First-principles data

compound	symmetry	functional	remark	ΔE_mix vs. Cmmm SnGeO4 and Cmmm SnSiO4 [meV per atom]
orthorhombic ordered Sn0.5Si0.25Ge0.25O2	Immm, no. 71	MS2	doubtful: it includes the strain energy of another functional's geometry	3.314